Calculated properties

r2SCAN+rVV10 gives C₃₀H₃₇NO₆ (P1) an electron effective mass of 19.00 m_0.